Computed values

| crystal | system | theory | remark | core-level C 1s binding energy (from the vacuum level of the adsorbate-free surface, calibrated to one measured line) [eV] |
|---|---|---|---|---|
| amorphous SiO2 surface at a coverage of 4.1 OH per nm² | C atom (in a molecule with no bond to the surface; bonded to 3 H and C; 0.7 Å below the adsorbate-free surface's top heavy atom; one of 2 alike) of intact adsorbed (3-aminopropyl)triethoxysilane, surface concentration Γ = 0.69 nm⁻² | r²SCAN ΔSCF on r²SCAN+rVV10 geometries | its lab check passed, but had no case like this; one small patch, and a learned potential made the glass; the surface is metastable, as it has a lower form | 290.19 |